{"formula": "InGaZnO4 (amorphous)", "case": "Zn atom (bonded to 4 O and 1 H; to 5 O without the defect; 1.83 Å from the defect) at an O vacancy holding two H (charge +2; as one H on metal and a hydroxyl; the missing O was bonded to 1 In, 1 Ga and 1 Zn; nearest metals Zn at 1.9 Å, Ga at 2.0 Å, In at 2.5 Å, Ga at 2.7 Å and Ga at 3.1 Å)", "xc": "HSE06 on r²SCAN geometries", "remark": "such values missed their lab check; a learned potential made the glass", "C_Q (e²qQ/h) of ⁶⁷Zn [MHz]": -22.7}